| Formula | System | Method | Remark | Shortest bond length F-Rh (to the surface) [Å] | Longest bond length F-Rh (to the surface) [Å] | Height above the adsorbate-free surface's top heavy atom [Å] |
|---|---|---|---|---|---|---|
| adsorbate-free Rh (111) facet | F atom (bonded to 3 Rh of the surface) of the adsorbed product of the step WF6 → WF5* + F*, areal coverage of 1.01 per square nanometer | r2SCAN+rVV10 | the product may have lower forms | 2.21 | 2.24 | 1.6 |